Calculations on Au5La3Si2 (P3m1) with r2SCAN yield a volumetric mass density of 10.42 g/cc, a formation energy ΔEcp relative to the most competing phases of 64 meV/atom, a cohesive energy of the solid of 4.63 eV/atom and a DOS(EF) of 0.41 per eV per atom.

With r²SCAN+rVV10, we obtain for MoHfO5 (P-1) a volumetric mass density of 7.03 g/cc, a formation energy ΔEcp relative to the most competing phases of 45 meV/atom and a cohesive energy of the solid of 6.66 eV/atom.

Calculations on MnTi6Sb (Pm-3) with r2SCAN yield a volumetric mass density of 5.55 g/cc, a formation energy ΔEcp relative to the most competing phases of 11 meV/atom, a cohesive energy of the solid of 4.48 eV/atom and a DOS(EF) of 1.09 per eV per atom.

Calculations on W4InO4 (R-3m) with r2SCAN yield a volumetric mass density of 10.72 g/cc, a cohesive energy of the solid of 6.37 eV/atom and a DOS(EF) of 0.139 per eV per atom.

With r²SCAN+rVV10, we obtain for HfCrNSe2 (P2_1/m) a volumetric mass density of 7.64 g/cc, a formation energy ΔEcp relative to the most competing phases of 18 meV/atom and a cohesive energy of the solid of 5.50 eV/atom.

With r²SCAN+rVV10, we obtain for Pd5Te3 (R3) a volumetric mass density of 9.14 g/cc, a formation energy ΔEcp relative to the most competing phases of 50 meV/atom, a cohesive energy of the solid of 4.04 eV/atom and a DOS(EF) of 0.40 per eV per atom.

With r²SCAN+rVV10, we obtain for SnTe3 (P-3m1) a volumetric mass density of 6.44 g/cc, a cohesive energy of the solid of 2.84 eV/atom and a DOS(EF) of 0.22 per eV per atom.

Calculations on Nb3Li2O3 (P2/m) with r2SCAN yield a volumetric mass density of 6.33 g/cc, a formation energy ΔEcp relative to the most competing phases of 105 meV/atom, a cohesive energy of the solid of 5.75 eV/atom and a DOS(EF) of 0.27 per eV per atom.

With r2SCAN, we obtain for Ta7Si (Pmmm) a volumetric mass density of 15.40 g/cc, a formation energy ΔEcp relative to the most competing phases of 40 meV/atom, a cohesive energy of the solid of 7.75 eV/atom and a DOS(EF) of 0.85 per eV per atom.

Calculations on VAl2MnTeSe4 (Pm) with r2SCAN yield a volumetric mass density of 4.60 g/cc, a formation energy ΔEcp relative to the most competing phases of 47 meV/atom and a cohesive energy of the solid of 3.95 eV/atom.

Calculations on YCo3Ti2N4 (C2/m) with r2SCAN yield a volumetric mass density of 6.24 g/cc, a formation energy ΔEcp relative to the most competing phases of 108 meV/atom and a DOS(EF) of 0.33 per eV per atom.

With r²SCAN+rVV10, we obtain for Co2La2S5 (Pm) a volumetric mass density of 4.65 g/cc, a formation energy ΔEcp relative to the most competing phases of 60 meV/atom and a cohesive energy of the solid of 5.33 eV/atom.

Calculations on MoBiO4 (P2_1/c) with r²SCAN+rVV10 yield a volumetric mass density of 8.00 g/cc, a formation energy ΔEcp relative to the most competing phases of 84 meV/atom and a cohesive energy of the solid of 5.13 eV/atom.

With r2SCAN, we obtain for PmP2O6Br (P43212) a volumetric mass density of 3.54 g/cc and a formation energy ΔEcp relative to the most competing phases of 9 meV/atom.

Calculations on NbTi2B6 (P6/mmm) with r2SCAN yield a volumetric mass density of 5.35 g/cc, a formation energy ΔEcp relative to the most competing phases of 6 meV/atom, a cohesive energy of the solid of 6.89 eV/atom and a DOS(EF) of 0.23 per eV per atom.

Calculations on In2Ge3Sb2 (Pm) with r²SCAN+rVV10 yield a volumetric mass density of 5.56 g/cc, a formation energy ΔEcp relative to the most competing phases of 52 meV/atom, a cohesive energy of the solid of 3.36 eV/atom and a DOS(EF) of 0.01 per eV per atom.

Calculations on Cu5Si2S (P2_1/m) with r2SCAN yield a volumetric mass density of 6.00 g/cc, a formation energy ΔEcp relative to the most competing phases of 75 meV/atom, a cohesive energy of the solid of 4.10 eV/atom and a DOS(EF) of 0.24 per eV per atom.

Calculations on AgCoGe (I4/mmm) with r2SCAN yield a volumetric mass density of 8.62 g/cc, a formation energy ΔEcp relative to the most competing phases of 304 meV/atom, a cohesive energy of the solid of 3.59 eV/atom and a DOS(EF) of 0.43 per eV per atom.

Calculations on AlFeO3 (C2/m) with r²SCAN+U yield a volumetric mass density of 4.30 g/cc.

Calculations on ZnSeF6 (P6_3mc) with r²SCAN+rVV10 yield a volumetric mass density of 4.15 g/cc, a formation energy ΔEcp relative to the most competing phases of 83 meV/atom and a cohesive energy of the solid of 3.26 eV/atom.

With r2SCAN, we obtain for ZnGeSiO5 (Pc) a volumetric mass density of 3.41 g/cc and a cohesive energy of the solid of 5.19 eV/atom.

Calculations on Ti2Se5 (R-3m) with r²SCAN+rVV10 yield a volumetric mass density of 5.30 g/cc, a formation energy ΔEcp relative to the most competing phases of 227 meV/atom, a cohesive energy of the solid of 4.23 eV/atom and a DOS(EF) of 0.31 per eV per atom.

Calculations on Co2FeMnY2Si4 (P-4m2) with r2SCAN yield a volumetric mass density of 5.77 g/cc, a formation energy ΔEcp relative to the most competing phases of 2 meV/atom, a cohesive energy of the solid of 5.11 eV/atom and a DOS(EF) of 0.38 per eV per atom.

Calculations on Fe2BiSbO6 (Cmc2_1) with r2SCAN yield a volumetric mass density of 6.62 g/cc, a formation energy ΔEcp relative to the most competing phases of 58 meV/atom and a cohesive energy of the solid of 4.59 eV/atom.

Calculations on Fe2Al2Si3 (P1) with r2SCAN yield a volumetric mass density of 4.12 g/cc, a formation energy ΔEcp relative to the most competing phases of 60 meV/atom and a cohesive energy of the solid of 4.56 eV/atom.

Calculations on SrPtAs2O5 (Pnma) with r2SCAN yield a volumetric mass density of 6.14 g/cc, a formation energy ΔEcp relative to the most competing phases of 8 meV/atom and a cohesive energy of the solid of 4.80 eV/atom.

With r²SCAN+U, we obtain for NiY2SiO6 (Cmc2_1) a volumetric mass density of 4.42 g/cc and a formation energy ΔEcp relative to the most competing phases of 149 meV/atom.

With r²SCAN+rVV10, we obtain for CoAlCrBSe6 (P3) a volumetric mass density of 5.11 g/cc, a formation energy ΔEcp relative to the most competing phases of 68 meV/atom, a cohesive energy of the solid of 4.06 eV/atom and a DOS(EF) of 0.19 per eV per atom.

Calculations on Cu2ZnAs2 (P21/c) with r²SCAN+rVV10 yield a volumetric mass density of 6.64 g/cc, a formation energy ΔEcp relative to the most competing phases of 146 meV/atom and a cohesive energy of the solid of 3.19 eV/atom.

Calculations on Cu2NiMn2 (P4_2/m) with r2SCAN yield a volumetric mass density of 8.00 g/cc, a formation energy ΔEcp relative to the most competing phases of 80 meV/atom, a cohesive energy of the solid of 3.85 eV/atom and a DOS(EF) of 0.46 per eV per atom.

Calculations on MoBa2N2 (P6_3/m) with r²SCAN+rVV10 yield a volumetric mass density of 5.86 g/cc, a formation energy ΔEcp relative to the most competing phases of 124 meV/atom, a cohesive energy of the solid of 4.79 eV/atom and a DOS(EF) of 0.39 per eV per atom.

Calculations on FeCs2O4 (Pnma) with r²SCAN+U yield a volumetric mass density of 4.36 g/cc and a formation energy ΔEcp relative to the most competing phases of 40 meV/atom.